Simulation summary

Crystal & Space group & System & Method & Remark & Result \\
\hline
wet-etch step in which HF in water breaks the Ge-O bond of the SiGe cluster model GeH(SiH3)2-OH & - & 3 additional explicit water molecules, 1 M etchant, associative mechanism & PBE0-D3(BJ)/SMD//B3LYP-D4 & this method missed its lab check; the change with temperature is unreliable & log10(k_Eyring/s⁻¹) per bond at 80 °C with 1 mol/L etchant 2.2 \\
AlH3(N(CH3)3) adsorbed on the Al/Rh-terminated (110) surface of RhAl, precovered with 3.0 PF3/nm² & - & lateral cell area: 1.01 nm² & rev-vdW-DF2 & this method missed its lab check on clean surfaces; it may split as it lands & adsorption energy relative to that on the clean surface (positive = destabilized) 0.15 eV \\
ferroelectric orthorhombic HfO2 & - & La(Hf) center, charge +1, spin 1, about C1 symmetry, nucleus: Hf with 7 O at 2.02 to 2.30 Å, 5.13 Å from the atom with the most spin, mean of 2 alike & PBEsol on HSE06 geometries & a lower, rearranged state exists; the defect's images may have set the spin's place; the electron may be partly the host's own & Voronoi spin population of the atom -0.007 electrons \\
single C atom inserted into amorphous Ta50C25N25 & - & one cell, highest-energy saddle of the lowest-barrier percolating path, nearby atoms: C 1.48 Å, Ta 2.05 Å, Ta 2.08 Å, Ta 2.15 Å, ZPE omitted & r2SCAN & not checked against measurements; one hop may have a higher saddle; exchange with the host's own atoms wasn't searched, and may be easier; for H in metallic glasses such barriers are mostly above the measured ones; a learned potential made the glass & activation energy for permeation per atom, referenced to carbon in diamond 2.84 eV; Ea for diffusion 3.33 eV \\
solid Cr(C10H12O2)(CO)3 (C10H12O2 has SMILES CC1(c2ccccc2)OCCO1) & - & P-1 molecular crystal with 2 formula units in the primitive unit cell & rev-vdW-DF2 & this method missed its lab check on differences between like compounds; this functional's sublimation energies depend on the pseudopotentials & electronic energy change on sublimation (no vibrational terms) 121.9 kJ/mol; enthalpy change on sublimation at 298 K 115.6 kJ/mol; energy cost of breaking up the lattice into free molecules without geometry relaxation 129.2 kJ/mol; conformational energy change from the in-crystal to the relaxed gas-phase geometry -7.4 kJ/mol \\
Ni(CO)4* → Ni(CO)3* + CO* on the Ni/Si-terminated NiSi(111) surface with 7.8 preadsorbed Ni atoms/nm² & - & lateral cell area: 1.16 nm² & optB88-vdW//rev-vdW-DF2 & the same calculation in rev-vdW-DF2 missed its lab check on clean surfaces' barriers; the saddle is mainly another motion than the bond's breaking; the clean surface's value is doubtful & change in apparent activation energy relative to the clean surface, both measured from the gas phase -1.71 eV \\
otherwise H-covered Si(001)-2×1 & - & band of the symmetric Ge-H stretch of GeH3 bonded to Ge (one mode per cell) at the reacting site after the step Ge2H6(g) → Ge2H5* + H* (at the two atoms of one dimer (bare Ge and bare Ge)), 2.4 nm² cell & PBEsol & the product may have lower forms & ω_harm 2047 1/cm \\
reaction Cu(P(CH3)3)(acac)* → Cu(P(CH3)3)* + acac* on Al-terminated θ-CuAl2(001) precovered with 15.9 Al per nm² & - & 1.83 nm² cell, acac: acetylacetonate & RPBE//rev-vdW-DF2 & the saddle has no imaginary mode on a rigid slab; it binds differently on the clean surface; the clean surface's value is doubtful; the top lies below the separated reactants or products & change in apparent activation energy relative to the clean surface, both measured from the gas phase 0.34 eV \\
cubic BAs & - & C(As) center, charge -1, Td symmetry, local vibrational mode: the 3rd highest of 4, mostly of atoms other than the defect's C, degenerate, in a phonon gap & r2SCAN & its lab check passed, but had no case like this & harmonic vibrational wavenumber 558 1/cm; harmonic vibrational frequency (64-site supercell, single k-point) 565 1/cm \\
C1 Ta1 & Fm-3m, #225 & beryllium diffusing by the vacancy mechanism, substituting for C, as a complex with a vacant C site & PBEsol on r2SCAN geometries & not checked against measurements & binding energy of the solute–vacancy pair (positive values mean binding) 0.02 eV \\
amorphous Ga-Zn-O with Ga:Zn = 1:5 & - & O atom (neighbours Zn at 1.92 Å (which has 4 O), Ga at 1.96 Å (5 O), Zn at 2.05 Å (4 O), Zn at 2.11 Å (4 O)), quenched sample no. 6, free of defects & r2SCAN ΔSCF & not checked against measurements; a learned potential made the glass & O 1s chemical shift in binding energy, referenced to the average of all O sites in the defect-free film 0.07 eV \\
α-Al2O3 & R-3c, #167 & Cl(O)-Zn(Al) complex, charge 0, atom: Al with 5 O at 1.78 to 2.01 Å and 1 Cl at 2.13 Å, 2.1 Å from the defect & r2SCAN ΔSCF & such values missed their lab check, which had only other elements & ΔBE(Al 2p) vs. defect-free bulk 0.03 eV; Al 2p initial-state CLS vs. defect-free bulk 0.15 eV; ΔEB(Al 2p) due to final-state effects (vs. the pristine host) -0.12 eV \\
Mg1 O1 & Fm-3m, #225 & Li(Mg)-Li(Mg) complex, charge -1, spin 1/2, about C2v symmetry, nucleus: Mg with 6 O at 2.09 to 2.17 Å, 4.59 Å from the atom with the most spin, mean of 2 alike & PBEsol on HSE06 geometries & HSE06, which gave the structure, may spread the hole too far; the isotropic part lacks core polarization & isotropic part of the ²⁵Mg hyperfine tensor 0.54 MHz; axial component b of the ²⁵Mg hyperfine tensor (A∥ = A_iso + 2b) -0.12 MHz \\
AlAs & F-43m & (111) surface, 19.7 Å slab, with a stepped cut in a cell of 8.03 × 8.03 Å at 60°, on one of the slab's two faces, for the As atom 0.06 Å below the outermost atom & r2SCAN & may depend on the slab's thickness & net Bader charge -2.02 e; shortest arsenic-aluminum distance 2.495 Å \\
hydroxylated α-cristobalite SiO2(101) (single silanols, 4.9 OH/nm²) & - & C atom (in C9H23HfN3; bonded to 3 H and N; C-N 1.45 Å; one of 2 alike) of the adsorbed product of the step O-Hf(NEtMe)3* + H → O-Hf(NEtMe)2(NMeCHMe)* + H2 (earlier: Hf(NEtMe)4 binds at O-H and loses NEtMe as HNEtMe), surface concentration Γ = 0.61 nm⁻² & HSE06 ΔSCF on r2SCAN+rVV10 geometries & not checked against measurements; the product may have lower forms & core-level C 1s binding-energy shift relative to C bonded to 3 H and N in gaseous Hf(NEtMe)4, a mean over 4 such atoms -0.20 eV \\
clean (110) facet of RuO2 & - & ordered monolayer of the amine C8H19N (R-NH2 → RNH2*, R = octyl) & rev-vdW-DF2 & not checked against measurements; r2SCAN+rVV10's magnetism here may be an artefact; a small difference, which magnifies errors; at one density or more, without spin, though the layer may be magnetic & differential reaction energy per molecule from 2.55 to 3.40 molecules/nm² (negative = favorable) -1.7 eV; differential reaction energy per molecule from 3.40 to 5.10 molecules/nm² (negative = favorable) -0.9 eV \\